Computed values

When CaAu2 (Imma, #74) (structure optimized with r2SCAN, axes chosen so that c > b > a) is calculated with r2SCAN, the v_F (Fermi-surface average) is 9.15 ×10⁵ m/s. When L12 YPd3 (Pm-3m, #221) (relaxed using the r2SCAN functional) is calculated with LAK, the v_F (Fermi-surface average) is 7.92 ×10⁵ m/s. We ran HSE06 on LiLaGe2 (Pnma, #62) (structure optimized with r2SCAN, axes chosen so that c > a > b) and found that its v_F (Fermi-surface average) is 4.59 ×10⁵ m/s. We ran PBEsol on ZrRhP (Pnma) (r2SCAN structure, axes b < a < c) and found that its v_F (Fermi-surface average) is 2.95 ×10⁵ m/s.